Computed values

ScGe2SbTe5 (space group Cm) by hybrid DFT (HSE06) → lowest optical phonon frequency at Γ (imaginary shown as negative) -38.55 cm^-1
ordered Ba0.5Sr0.5PtO3 (space group Amm2, #38) by DFT-PBEsol → lowest optical phonon frequency at Γ (imaginary shown as negative) 87.78 cm^-1
NS2O (space group P-1), at 2 GPa by HSE06+D3(BJ) → lowest optical phonon frequency at Γ (imaginary shown as negative) 43.77 cm^-1
Cs2PtCl2Br2 (space group Pmm2, #25), -3% biaxial strain in the (001) plane by DFT (r2SCAN) → lowest optical phonon frequency at Γ (imaginary shown as negative) 51.19 cm^-1, average ε∞ 2.727, isotropically averaged refractive index n(λ → ∞) 1.651
Cs2K2OIBr (space group I4mm) by DFT-PBEsol → lowest optical phonon frequency at Γ (imaginary shown as negative) 32.65 cm^-1, average ε∞ 3.041, isotropically averaged refractive index n(λ → ∞) 1.744
CdMgSe2 (space group P4/mmm) by SevenNet-l3i5 (machine-learned potential) → lowest optical phonon frequency at Γ (imaginary shown as negative) 44.63 cm^-1
Li2ZnGeTe2Se2 (space group P1, #1) by DFT-PBEsol → lowest optical phonon frequency at Γ (imaginary shown as negative) 44.75 cm^-1, average ε∞ 7.472, isotropically averaged refractive index n(λ → ∞) 2.734
ZrPd2Au (space group I4/mmm, #139), at 20 GPa by DFT-PBEsol → lowest optical phonon frequency at Γ (imaginary shown as negative) 150.0 cm^-1
SnMgSe2 (space group P63mc), +1.6% uniaxial strain along [1-100] by r²SCAN+rVV10 → lowest optical phonon frequency at Γ (imaginary shown as negative) 21.51 cm^-1
LuFe2Si2 (space group I4/mmm, #139) by DFT-PBEsol → lowest optical phonon frequency at Γ (imaginary shown as negative) 129.6 cm^-1
Sr2ThCu2S5 (space group C2/m, #12) by HISS+SOC → lowest optical phonon frequency at Γ (imaginary shown as negative) 50.02 cm^-1
Sc2Ag3 (space group I4/mmm, #139) by PET-OMat-S (machine-learned potential) → lowest optical phonon frequency at Γ (imaginary shown as negative) 85.58 cm^-1
MgAg2SnS4 (space group P-42m) by DFT-PBEsol → lowest optical phonon frequency at Γ (imaginary shown as negative) 21.96 cm^-1
Cs2PdF6 (space group P-3m1, #164) by r²SCAN+D3(BJ)-ATM → lowest optical phonon frequency at Γ (imaginary shown as negative) 60.43 cm^-1, average ε∞ 2.570, isotropically averaged refractive index n(λ → ∞) 1.603, birefringence (ne − no) -0.035
Hf3ZrCN3 (space group P3m1, #156) by DFT-PBEsol → lowest optical phonon frequency at Γ (imaginary shown as negative) 87.66 cm^-1, basal-plane resistivity due to electron-phonon scattering at room temperature 29.11 μΩ·cm, ρc (phonon-limited, 300 K) 11.62 μΩ·cm, electron-phonon mass enhancement parameter λ 0.400, electronic mean free path ℓ at room temperature 8.015 nm
LuWN3 (space group R3c) by SevenNet-0 (machine-learned potential) → lowest optical phonon frequency at Γ (imaginary shown as negative) 81.88 cm^-1